Simulation summary

## amorphous GeO2 network, reaction Ge-O + H2 → Ge-H + H-O of one molecule with one Ge-O bond, in the product state after cleavage of one typical Ge–O bond (length 1.74 Å, Ge–O–Ge angle 126°, Ge center bound to 4 O, departing O to 2 Ge)
r2SCAN+rVV10 results
remark: a learned potential made the glass; reducing the cations instead may be far more favourable
Ge–O distance (attacked atom to leaving atom): 2.65 angstrom
distance of the molecule's attacking hydrogen atom from the attacked germanium atom: 1.50 angstrom
interatomic distance between the reacting molecule's attacking H and the migrating H: 3.31 angstrom
d(O_leaving–H_transferred): 0.98 angstrom